Calculated properties

DFT (LDA) gives monoclinic C2 N2 S4 Sc5 Y3 (space group No. 8) (remark: doubtful: it includes the strain energy of another functional's geometry) a formation energy referenced to the P2/m phases of Y4CNS2 and Sc4CNS2 of 37.93 meV per atom.